At the DFT (r2SCAN) level, orthorhombic intermetallic Co2PtCu (Pmmm, no. 47) shows a lowest zone-centre optic mode frequency (negative when imaginary) of 39.42 cm-1.

According to MACE-MPA-0 (machine-learned potential), FeCoPt (P63/mmc) has a lowest zone-centre optic mode frequency (negative when imaginary) of 76.30 cm-1.

At the PET-OMAD-S (machine-learned potential) level, orthorhombic La4PdO8 (lanthanum palladium oxide) (Cmmm, no. 65) shows a lowest zone-centre optic mode frequency (negative when imaginary) of -157.2 cm-1.

At the PET-OMat-S (machine-learned potential) level, orthorhombic intermetallic Ti3FeCu (Fmmm, no. 69) shows a lowest zone-centre optic mode frequency (negative when imaginary) of 74.51 cm-1.